First-principles data

Q: What does r2SCAN give for an excess Y atom in non-crystalline Si4O5N2 (charge +1, mean over cells' lowest sites) (remark: this method missed its lab check; a learned potential made the glass)?
A: The distance from Y to its nearest atom is 2.04 Å.

Task: estimate the HSE06 on r2SCAN geometries result for an O atom (bonded to 3 In and 1 Zn; 3.16 Å from the defect) at an O vacancy holding one H (charge +1; as H on metal; the missing O was bonded to 1 In and 2 Zn; nearest metals Zn at 2.0 Å, Zn at 2.2 Å, In at 2.5 Å, Zn at 3.0 Å and In at 3.1 Å) in amorphous In-Ga-Zn-O (In:Ga:Zn = 2:1:3) (remark: such values missed their lab check; a learned potential made the glass).
Answer: quadrupole coupling C_Q of ¹⁷O 4.72 MHz

Task: estimate the rev-vdW-DF2 result for Al(N(CH3)2)(acac) adsorbed on Al-terminated θ-CuAl2(001) (acac: acetylacetonate).
Answer: work function change on adsorption (one adsorbate per 1.83 nm²) -0.33 eV and highest harmonic wavenumber of the adsorbate 3045 cm-1

Q: What does PBEsol give for Al,Ta co-doped antipolar orthorhombic Pbca Hf0.5Zr0.5O2 with 3.12% Al and 3.12% Ta on the cation sites (stress-free, one quasi-random Hf15Zr15AlTaO64 cell) (remark: not checked against measurements)?
A: The energy relative to the polar Pca21 phase is -8.9 meV per formula unit.

Task: estimate the HSE06//r2SCAN+rVV10 result for NiO(100), initially unterminated, after 0.7 O/nm² were exchanged for 2 Cl each (1.38 nm² cell).
Answer: highest occupied level of the slab (relative to vacuum) -6.25 eV and lowest unoccupied level of the slab (relative to vacuum) -2.85 eV

Task: estimate the transition-state theory on optB88-vdW//r2SCAN+rVV10 (no better than guessing on published processes) result for the initial uptake of HfCl4 after the inhibitor benzotriazole (100 Pa; a layer with a one-molecule gap in each cell wherever it stays) on bare W(110) vs. amorphous Si3N4 (4.3 nm⁻² NH2, 4.3 nm⁻² NH) (precursor at 10 Pa) (remark: r2SCAN+rVV10 missed its lab check on sticking probabilities; first steps on ideal surfaces, not a film's selectivity; one patch of a glass that a learned potential made; the limits are for a further step that takes 1 s or no time; the slab has a lower form; this approach missed its lab check on selectivity; uptake on Si3N4 is rough; uptake on W(110) may be too high).
Answer: lower limit of log10 of the uptake rate on W(110) over that on Si3N4 (150 °C) 0.0, lower limit of log10 of the uptake rate on W(110) over that on Si3N4 (250 °C) 0.3, lower limit of log10 of the uptake rate on W(110) over that on Si3N4 (350 °C) 0.9, upper limit of log10 of the uptake rate on W(110) over that on Si3N4 (150 °C) 4.5, upper limit of log10 of the uptake rate on W(110) over that on Si3N4 (250 °C) 4.3 and upper limit of log10 of the uptake rate on W(110) over that on Si3N4 (350 °C) 4.3

Q: What does r2SCAN give for Ga-site Mg in the core of the 90° Ga-core Shockley partial in cubic GaAs (space group F-43m) (Burgers vector 1/6⟨112⟩, line along ⟨110⟩, glide plane (111), core structure: glide set, with the double-period reconstruction, one defect per 16.0 Å of line) (remark: this method missed its lab check in Si; includes the potential of a charged line, which depends on the cell)?
A: The binding energy to the dislocation (positive if they attract, Fermi level 0.21 eV above the valence band) is 0.77 eV and the binding energy to the dislocation (positive if they attract, Fermi level 0.82 eV above the valence band) is 0.23 eV.

Q: What does r2SCAN ΔSCF on r2SCAN+rVV10 geometries give for a C atom (in C5H5; bonded to H and 2 C) of reacted MgCp2 (split into C5H5Mg (on Cu) and C5H5 (on Cu)) on bare Cu(111) (coverage 1.14 per nm²) (remark: not checked against measurements; other products may be lower)?
A: The core-level C 1s binding-energy shift (relative to C bonded to H, 2 C and Mg in gaseous MgCp2, after adding the adsorbate-free surface's work function) is -0.90 eV, the initial-state part of the C 1s shift (relative to C bonded to H, 2 C and Mg in gaseous MgCp2, after adding the adsorbate-free surface's work function) is 1.88 eV and the final-state (screening) part of the C 1s shift (relative to C bonded to H, 2 C and Mg in gaseous MgCp2, after adding the adsorbate-free surface's work function) is -2.78 eV.

Task: estimate the PBE0-D3(BJ) result for gaseous [BH2(OH)]2.
Answer: dipole moment 0.00 D, HOMO energy -8.02 eV, calculated HOMO-LUMO gap 7.69 eV, zero-point energy 203.5 kJ/mol, standard entropy at 298 K 279 J/(mol K) and harmonic wavenumber of the strongest infrared band 2608 cm-1

Task: estimate the HSE06 on r2SCAN geometries result for an In atom (neighbours O at 2.07, 2.10, 2.20, 2.22 and 2.23 Å; H at 2.11 Å; nearest metal Zn at 2.96 Å; 2.07 Å from the defect) at an O vacancy holding two H (charge +1; as two H on metals; the missing O was bonded to 3 In; nearest metals In at 2.1 Å, In at 2.1 Å, In at 2.2 Å, Zn at 3.3 Å and Zn at 3.4 Å) in amorphous InZnO_x (In/Zn = 5/1) (remark: a learned potential made the glass; the structure isn't a minimum in HSE06; this form is never the stable one in HSE06).
Answer: net s spin on the atom (in its PAW sphere) -0.002 electrons, net p spin on the atom (in its PAW sphere) -0.002 electrons and net d spin on the atom (in its PAW sphere) 0.001 electrons

Task: estimate the r2SCAN result for O-deficient Si-doped monoclinic Hf0.5Zr0.5O2 (P21/c), 3.12% of cations replaced by Si and 3.12% of O sites vacant without charge compensation (stress-free, one quasi-random Zr16Hf15SiO62 cell) (remark: not checked against measurements).
Answer: shortest edge of the pseudocubic cell 5.143 Å, middle edge of the pseudocubic cell 5.194 Å and longest edge of the pseudocubic cell 5.311 Å

Q: What does HSE06 ΔSCF on r2SCAN+rVV10 geometries give for an F atom (bonded to Al of the surface) of reacted SF4 (split into F2OS (with O from the slab, with no bond to the surface), HF (with H from the slab, with no bond to the surface) and F (on Al)) on amorphous Al2O3 with a surface OH density of 7.2 nm⁻² (coverage 0.90 per nm²) (remark: not checked against measurements; one small patch, and a learned potential made the glass; the surface is metastable, as it has a lower form; other products may be lower)?
A: The core-level F 1s binding-energy shift (relative to F bonded to S in gaseous SF4, the mean over its unlike such atoms) is -3.95 eV.